formula & theory & interface energy [J/m²] \\
\hline
Ti2AlC/InP (110) contact & DFT-r2SCAN & -0.27 \\
TiAl on α-Ga2O3(0001) & DFT-r2SCAN & -3.77 \\
TiIr3 on ZnO(000-1) & DFT-r2SCAN & 0.24 \\
ZrAg/6H-SiC (0001) contact & DFT-r2SCAN & 1.64 \\
WRh3/ZnO (0001) contact & DFT-r2SCAN & 2.00 \\
ScPd3 on ZnSe(001) & DFT-r2SCAN & 0.19 \\
Rh2Si/Si (110) contact, with Sr segregated at the interface & DFT-r2SCAN & -0.17 \\
RuGa/AlN (000-1) contact & DFT-r2SCAN & 2.23 \\
Ta2Co/β-Ga2O3 (001) contact & DFT-r2SCAN & -0.39 \\
Hf3Ge2 on Si(111) & DFT-r2SCAN & 0.40 \\
CrB on AlGaSb2(001) & DFT-r2SCAN & 1.81 \\
Sc3In on 6H-SiC(0001) & DFT-r2SCAN & 0.36 \\
TiC/3C-SiC (100) contact & DFT-r2SCAN & 1.71 \\
NiSb on H-terminated diamond(111) & DFT-r2SCAN & -0.52 \\
NiBi2/AlN (10-10) contact & DFT-r2SCAN & 2.20 \\
RuGa/diamond (100) contact & DFT-r2SCAN & 3.61 \\